Calculated properties

Formula  Symmetry  Method  Result
hexagonal La$_4$FeOS$_6$  P6$_3$mc  r2SCAN  electron occupation of the 2p subshell per oxygen atom 4.7; band center ε_2p − E$_{VBM}$ of occupied O states -3.93 eV; electron occupation of the 3p subshell per sulfur atom 4.7; band center ε_3p − E$_{VBM}$ of occupied S states -2.55 eV
Pd4Cu5Ge  P-1  r2SCAN  electron occupation of the 4p subshell per germanium atom 2.9; band center ε_4p − E$_F$ of occupied Ge states -4.63 eV
UIrSn  P-62m  r2SCAN  electron occupation of the 6d subshell per uranium atom 2.7; band center ε_6d − E$_F$ of occupied U states -3.13 eV; electron occupation of the 5f subshell per uranium atom 2.9; band center ε_5f − E$_F$ of occupied U states -0.78 eV; electron occupation of the 5d subshell per iridium atom 7.9; band center ε_5d − E$_F$ of occupied Ir states -3.09 eV
C24H38N6O4P2PdS4  P-1  r²SCAN+rVV10  electron occupation of the 2p subshell per nitrogen atom 3.8; band center ε_2p − E$_{VBM}$ of occupied N states -4.69 eV; electron occupation of the 1s subshell per hydrogen atom 0.7; band center ε_1s − E$_{VBM}$ of occupied H states -5.36 eV; electron occupation of the 4d subshell per palladium atom 9.0; band center ε_4d − E$_{VBM}$ of occupied Pd states -2.05 eV
monoclinic La$_3$B$_2$N$_5$  P2$_1$/c  r2SCAN  electron occupation of the 2p subshell per nitrogen atom 4.0; band center ε_2p − E$_{VBM}$ of occupied N states -2.55 eV
cubic Ti$_3$AuO  Pm$\bar{3}$m  r2SCAN  electron occupation of the 3d subshell per titanium atom 2.9; band center ε_3d − E$_F$ of occupied Ti states -1.93 eV; electron occupation of the 5d subshell per gold atom 9.5; band center ε_5d − E$_F$ of occupied Au states -5.34 eV; electron occupation of the 2p subshell per oxygen atom 4.9; band center ε_2p − E$_F$ of occupied O states -8.09 eV
La2Rh4SnAs3  P-4m2  r2SCAN  electron occupation of the 4p subshell per arsenic atom 3.4; band center ε_4p − E$_F$ of occupied As states -4.25 eV
tetragonal Pd$_4$Pt$_4$Au  I4/mmm  r2SCAN  electron occupation of the 4d subshell per palladium atom 9.2; band center ε_4d − E$_F$ of occupied Pd states -2.65 eV; electron occupation of the 5d subshell per platinum atom 9.0; band center ε_5d − E$_F$ of occupied Pt states -3.00 eV; electron occupation of the 5d subshell per gold atom 9.6; band center ε_5d − E$_F$ of occupied Au states -4.43 eV